{"compound": "the gas-phase reaction LaCp2(iBu) → LaCp2 + iBu", "method": "a collision-limit estimate on CCSD(T)//PBE0-D3(BJ)", "remark": "not checked against measurements; a large T1 diagnostic", "log10 of an upper bound on the high-pressure rate constant in s⁻¹ at 200 °C": -10.9, "log10 of an upper bound on the high-pressure rate constant in s⁻¹ at 300 °C": -5.6, "log10 of an upper bound on the high-pressure rate constant in s⁻¹ at 400 °C": -1.9}
{"compound": "InGaZnO4 in the amorphous phase", "system": "O atom (bonded to 1 In, 1 Ga and 2 Zn; to 1 In, 1 Ga and 1 Zn without the defect; 2.62 Å from the defect) at interstitial H (charge -1; as H on metal; nearest metals Ga at 1.5 Å, Zn at 2.3 Å, Ga at 2.5 Å, Ga at 2.9 Å and Zn at 3.0 Å)", "method": "r²SCAN", "remark": "not checked against measurements; a learned potential made the glass; the structure isn't a minimum in HSE06; usually not the lowest form at this charge; without the cell's charged background, about 0.2 eV higher per unit of positive charge; with the core hole its sign may differ", "initial-state O 1s core-level shift (CLS) from the mean O binding energy in the defect-free film [eV]": -0.41, "defect-induced initial-state shift in the O 1s binding energy of the same atom [eV]": 0.11}
{"compound": "dissociative electron attachment to gas-phase ScH yielding H⁻ and Sc", "method": "B2GP-PLYP-D3(BJ)//ωB97X-D3(BJ)", "remark": "not checked against measurements; a ground state's spin is unsure", "thermochemical reaction threshold ΔE(0 K) [eV]": 1.61}
{"compound": "anatase polymorph of TiO2 with substitution of 1 Ti by Ta and 1 O by N in every 8 formula units", "system": "lowest-energy configuration found, relaxed to zero stress, space group Cm", "method": "r2SCAN+rVV10", "remark": "not checked against measurements", "ECN of Ta": 5.9, "maximum displacement of tantalum atoms from their ideal sites [Å]": 0.03, "maximum displacement of oxygen atoms from their ideal sites [Å]": 0.05, "maximum displacement of nitrogen atoms from their ideal sites [Å]": 0.03}
{"compound": "clean (0001) surface of cobalt", "system": "surface Co atom (bonded to 9 Co, and to C of the adsorbate; 0.1 Å above the adsorbate-free surface's top heavy atom; one of 3 alike) beside reacted AlMe2Cl (split into CH3Al (on Co), CH3 (on Co) and Cl (on Co)), areal coverage of 1.19 per square nanometer", "method": "r2SCAN ΔSCF on r2SCAN+rVV10 geometries", "remark": "its lab check passed, but had no case like this; other products may be lower; about the mean of a spin-split line", "Co 2p3/2 CLS relative to the substrate component [eV]": -0.04, "Co 2p3/2 CLS in the initial-state approximation, relative to the substrate peak [eV]": -0.07, "Co 2p3/2 core-level shift from the substrate line (final-state part only) [eV]": 0.03}
{"compound": "bare Ir(111)", "system": "etch step CHF3(g) → CHF2 (on 1 Ir) + F (on 1 Ir) (CHF3 breaking its C-F bond), 1.02 nm² cell", "method": "r2SCAN+rVV10", "remark": "a structure isn't fully relaxed", "Bader charge of the reacting Ir atom in the activated complex [e]": 0.27, "Bader charge of the reacting C atom in the activated complex [e]": 1.52, "Bader charge of the reacting F atom in the activated complex [e]": -0.61}
{"compound": "gas-phase reaction SiF3(NMe2) → SiF3 + NMe2", "method": "a collision-limit estimate on PBE0-D3(BJ)", "remark": "not checked against measurements", "log10 of an upper bound on the high-pressure rate constant in s⁻¹ at 200 °C": -26.9, "log10 of an upper bound on the high-pressure rate constant in s⁻¹ at 300 °C": -18.9, "log10 of an upper bound on the high-pressure rate constant in s⁻¹ at 400 °C": -13.2}
{"compound": "HZO", "space_group": "Pc, monoclinic", "system": "Ta on the Hf site next to the H interstitial, polar orthorhombic phase, Hf and Zr in alternate (001) planes, charge 0, C1 symmetry, atom: the defect's H, with 1 Ta, 5 O and 1 Zr as neighbours", "method": "r²SCAN", "on-site IFC along the stiffest principal axis (rest of the lattice fixed) [eV/Å²]": 11.6, "middle eigenvalue of the on-site force-constant matrix with all other atoms held fixed [eV/Å²]": 5.65, "minimum principal value of the onsite force-constant tensor Φ_ii (all other atoms clamped) [eV/Å²]": 5.01, "harmonic zero-point energy difference (H minus D) [meV]": 75}